r²SCAN run on La2TiIr3Ge4 (space group P-4m2) finished: real dielectric function ε_1(633 nm) = 0.48, absorptive part ε_2 of the complex permittivity for 633 nm light = 15
r²SCAN run on AgPt₁₄Sb (space group Cmmm) finished: real dielectric function ε_1(633 nm) = -19, absorptive part ε_2 of the complex permittivity for 633 nm light = 19
r²SCAN run on Ba2Pt6SbP (space group C2/m) finished: real dielectric function ε_1(633 nm) = -0.08, absorptive part ε_2 of the complex permittivity for 633 nm light = 19
r²SCAN run on ZnNiCo₂ (space group P4mm) finished: real dielectric function ε_1(633 nm) = -12, absorptive part ε_2 of the complex permittivity for 633 nm light = 20